HfSTe, 2D sheet, two monolayers stacked with a 180° twist, tellurium above sulfur
functional: PBE+D3(BJ)
lattice constant a: 3.750 Å
mean NN distance: 2.653 Å
separation of the outermost nuclei along the surface normal: 10.09 Å
distance between the centres of the two layers: 6.860 Å

Ge2Si2VW in Cmmm
functional: GGA-PBE
lattice constant a: 4.603 Å
b lattice parameter: 8.029 Å
length of lattice vector c: 4.614 Å
density: 8.495 g/cm3
mean NN distance: 2.614 Å
mean V–neighbor distance (10 nearest neighbors): 2.655 Å

CuS2Ta in P63mc
functional: GGA-PBE
lattice constant a: 3.376 Å
length of lattice vector c: 13.34 Å
density: 7.787 g/cm3
mean NN distance: 2.314 Å
mean Cu–neighbor distance (4 nearest neighbors): 2.315 Å

GeBiSbTe4, sheet, two layers, turned 180°, Te over a deeper Te
functional: rev-vdW-DF2
lattice constant a: 4.281 Å
mean NN distance: 3.005 Å
separation of the outermost nuclei along the surface normal: 25.38 Å
distance between the centres of the two layers: 14.16 Å

InS, 2D sheet, 2L, θ = 0°, S-over-hollow registry
functional: PBE+D3(BJ)
lattice constant a: 3.864 Å
mean NN distance: 2.530 Å
separation of the outermost nuclei along the surface normal: 13.23 Å
distance between the centres of the two layers: 8.054 Å

InO3Sc in P63/mmc
functional: GGA-PBEsol
lattice constant a: 3.431 Å
length of lattice vector c: 12.54 Å
density: 5.399 g/cm3
mean NN distance: 2.082 Å
mean Sc–neighbor distance (5 nearest neighbors): 2.032 Å

O3SSr in P21/m
functional: GGA-PBEsol
lattice constant a: 4.403 Å
b lattice parameter: 5.250 Å
length of lattice vector c: 6.255 Å
density: 4.006 g/cm3
mean NN distance: 1.753 Å
conventional unit cell angle β: 106.0 degrees
expt.: O3SSr (orthorhombic): density 3.9 g/cm³

Ga2SeTe, 2D sheet, 2L, θ = 0°, Se-over-hollow registry
functional: PBE+D3(BJ)
lattice constant a: 3.935 Å
mean NN distance: 2.518 Å
separation of the outermost nuclei along the surface normal: 13.04 Å
distance between the centres of the two layers: 8.127 Å